DFT results

* gas-phase dissociative ionization e⁻ + dioxane → C4H7O2⁺ (SMILES [CH]1COCCO1) + H + 2 e⁻, parent molecule: 1,4-dioxane: ωB97M-V//ωB97X-D3(BJ) thermochemical reaction threshold ΔE(0 K) 10.44 eV
* wurtzite Al0.83Sc0.17N with Y on 12.5% of the cation sites, stress-free, one quasi-random Al34Sc8Y6N48 cell, uniform polarization reversal through the layered hexagonal structure: LDA (remark: the same calculation in r2SCAN+rVV10 missed its lab check; real films switch at far lower fields) forward intrinsic coercive field (maximum-slope estimate from the switching path) 13.8 MV/cm, intrinsic coercive field for backward switching, from the steepest slope of the energy path 15.4 MV/cm
* amorphous SiC:H with a hydrogen content of 42 at.% (simulation cell Si₄₀C₄₄H₆₀), reaction Si-C + H2 → Si-H + H-C of one molecule with one Si-C bond, at one 1.88 Å bond picked as typical, with the attacked Si bonded to 4 C, and the leaving C to 2 H and 2 Si at angles of 107°, 108° and 111° to the bond, in the product: r2SCAN+rVV10 (remark: the glass is a bond-switching model) Bader charge on the attacked Si atom 2.70 e, leaving C Bader charge -0.70 e, QTAIM charge of the molecule's attacking H atom -0.67 e, Bader charge on the transferred H atom -0.01 e
* amorphous In-Ga-O with In:Ga = 2:1, O atom (bonded to 3 In; 2.70 Å from the defect) at interstitial H (charge -1; as H on metal; nearest metals In at 1.9 Å, In at 1.9 Å, In at 2.8 Å, In at 3.0 Å and In at 3.3 Å): LAK on r2SCAN geometries (remark: such values missed their lab check; a learned potential made the glass; usually not the lowest form at this charge; includes a lasting rearrangement of the glass) electric quadrupole coupling constant C_Q of the O-17 nucleus 5.26 MHz